Computed values

When ScZrTiNbC4 (Imma, #74) is calculated with r²SCAN, the average bond length from Ti to its 6 closest atoms is 2.270 angstrom.
When Co2ZrTi2Ge4 (C2/m, #12) is calculated with r²SCAN, the average bond length from Ti to its 6 closest atoms is 2.718 angstrom and the average bond length from Zr to its 6 closest atoms is 2.778 angstrom.
When Ti2VSe6 (C2/m) is calculated with r2SCAN+D3(BJ), the average bond length from Ti to its 6 closest atoms is 2.536 angstrom.
When Hf3Ti3Mo2N8 (P2/m, #10) is calculated with r²SCAN, the average bond length from Ti to its 6 closest atoms is 2.172 angstrom and the average bond length from Hf to its 6 closest atoms is 2.191 angstrom.
When Zn2ZrTi3O10 (Cm, #8) is calculated with HSE, the average bond length from Ti to its 6 closest atoms is 1.975 angstrom.